hafnium digermanide [C2/c] by HSE06 → DOS near E$_F$ (about ±0.4 eV) 0.239 states/eV per atom
LaNi$_3$GaB [P$\bar{3}$1m] by OFR2 → DOS near E$_F$ (about ±0.4 eV) 0.645 states/eV per atom
ordered Hf$_{0.5}$Ti$_{0.5}$S$_{0.5}$Se$_{1.5}$, neutral Ti monovacancy in a sheet, supercell size: 36 atoms, reference: pure elements by r2SCAN → defect formation enthalpy ΔH$_f$ 6.04 eV
Y3Fe4Ga4 [I-43m], (001) surface, 7.3 Å film by r2SCAN → DOS near E$_F$ (about ±0.2 eV) 0.703 states/eV per atom, spin polarization near E$_F$ -7.08 %, highest spin moment of any atom 2.460 μ_B
(110)-oriented B2 RhGa surface, 8.5-Å-thick slab by PBEsol → vacuum work function 4.98 eV
(11$\bar{2}$0)-oriented ScPt$_4$Al$_3$ surface [R$\bar{3}$m], 8.6-Å-thick slab by r2SCAN → surface energy σ 1.58 J/m2
Na2TlNbO4 [I-42m], Sn substituting for Nb, 1 in 4 by PBEsol → theoretical largest gap near E$_F$ 2.498 eV, theoretical energy gap between occupied and unoccupied states 0.000 eV
Pb3SnS3Se [Cm], neutral Se-on-Sn antisite (next to 3 S and 3 Se), 48-atom cell, from the pure elements by HSE06 (remark: doubtful: it includes the strain energy of another functional's geometry) → defect formation enthalpy ΔH$_f$ 1.62 eV
ordered LiSi$_{1.5}$Ge$_{0.5}$As$_3$ [P1] by HSE06 → harmonic mean of the directional hole effective masses 0.533 m0, enthalpy of mixing ΔH$_{mix}$ from the Imm2 end members LiGe$_2$As$_3$ and LiSi$_2$As$_3$ 0.056 meV atom⁻¹
(100)-oriented SrAgCu surface [I$\bar{4}$m2], 8.5-Å-thick slab by PET-MAD-S 1.6 (machine-learned potential) → surface energy σ 0.81 J/m2
Ti2CoCu [Fm-3m], (110) surface, 8.4 Å film by LDA → vacuum work function 4.28 eV
MgZn$_2$WN$_4$ [I$\bar{4}$2m] by PET-OMat-S (machine-learned potential) → elastic stiffness c44 78.02 GPa, Hill-averaged Poisson ratio 0.302, v$_L$ (polycrystal) 5.740 km/s, transverse elastic wave velocity in the polycrystal 3.055 km/s, Debye temperature from elastic wave velocities 434.8 K
(100)-oriented TaAlB surface [Cmcm], 8.2-Å-thick slab by HSE06 → theoretical band-gap energy 0.00 eV
ordered In$_{0.8}$Ga$_{0.2}$P$_{0.4}$As$_{0.6}$ [C2] by HSE06 → theoretical band-gap energy 0.92 eV
Sr2Ru2As2N [C2/m], Ge substituting for As, 1 in 8 by r²SCAN+SOC (remark: doubtful: it includes the strain energy of another functional's geometry) → ΔE$_{sub}$ 0.56 eV
Sr$_3$Sn$_4$Sb [I4/mcm], neutral Sr monovacancy (11-fold site), supercell size: 32 atoms, reference: pure elements by HSE06 (remark: doubtful: it includes the strain energy of another functional's geometry) → defect formation enthalpy ΔH$_f$ 3.15 eV
KOsOCl$_4$, Rb on the K site in a sheet, 1 in every 4 substituted by r2SCAN → a-axis length 3.693 angstrom, b 7.378 angstrom, distance between the outermost atomic planes 3.347 angstrom, average of the 8 shortest interatomic distances from the doping site 3.246 angstrom, per-atom area change ΔA/A$_0$ 1.375 %
Nb$_2$CoSi$_2$ [C2/m], Pt on the Co site, 1 in every 6 substituted by r2SCAN → a-axis length 9.763 angstrom, b 3.677 angstrom, unit-cell parameter c 9.121 angstrom, average of the 4 shortest interatomic distances from the doping site 2.350 angstrom, relative change in volume per atom 1.661 %
Hf$_2$CoCu [P4/mmm] by PBEsol (remark: doubtful: the cells may be in different spin or electronic states, so their differences needn't come from the stated change) → DOS near E$_F$ (about ±0.4 eV) 0.932 states/eV per atom
AuBi$_2$As, thin film exposing the (11$\bar{2}$0) face, ≈10-Å-thick layer with the outermost Au substituted by Cu, indices in the ordered crystal's lattice basis by PBEsol → mean NN distance 2.786 angstrom, distance between the outermost atomic planes 8.328 angstrom, nearest-neighbor distance between a substituted site and the rest of the film 2.718 angstrom
PtInF$_6$ [P$\bar{1}$], neutral In monovacancy, supercell of 32 atoms by LDA → DOS near E$_F$ (about ±0.4 eV) 0.230 states/eV per atom
rubidium tetrachloroaurate(III) [C2/c], neutral Cl monovacancy (2-fold site), supercell of 36 atoms by r2SCAN → net magnetic moment of the simulation cell (spin only) 1 μ_B, highest spin moment of any atom 0.359 μ_B
(0001)-oriented PdAg$_3$ surface [P6$_3$/mmc], 11.6-Å-thick slab by r2SCAN (remark: doubtful) → vacuum work function 4.56 eV
SrYO [P-1], neutral O vacancy (site 1 of 2), 36-atom cell, from the pure elements by HSE06 (remark: doubtful: it includes the strain energy of another functional's geometry) → defect formation enthalpy ΔH$_f$ 6.48 eV